* SrCdO2 (Fd-3m), carriers: electrons, per-atom: 0.1: r²SCAN SC transition temperature (r2SCAN, electron-doped, 0.1 e⁻/atom) 34.1 K, superconducting critical temperature Tc at an electron doping of 0.1 per atom (anisotropic theory, r2SCAN) 34.5 K, λ (r2SCAN, electron doping of 0.1 e/atom) 3.69, logarithmic average phonon frequency ω_log at a doping of 0.1 electrons per atom in r2SCAN 9.7 meV
* La2Te3 (Pnma, orthorhombic), carriers: electrons, per-atom: 0.1: r²SCAN SC transition temperature (r2SCAN, electron-doped, 0.1 e⁻/atom) 0.0 K, superconducting critical temperature Tc at an electron doping of 0.1 per atom (anisotropic theory, r2SCAN) 0.0 K, λ (r2SCAN, electron doping of 0.1 e/atom) 0.24, logarithmic average phonon frequency ω_log at a doping of 0.1 electrons per atom in r2SCAN 11.1 meV
* RbNaAl2Te4 (P4/mcc), carriers: electrons, per-atom: 0.1: r²SCAN SC transition temperature (r2SCAN, electron-doped, 0.1 e⁻/atom) 13.2 K, superconducting critical temperature Tc at an electron doping of 0.1 per atom (anisotropic theory, r2SCAN) 14.0 K, λ (r2SCAN, electron doping of 0.1 e/atom) 1.70, logarithmic average phonon frequency ω_log at a doping of 0.1 electrons per atom in r2SCAN 8.0 meV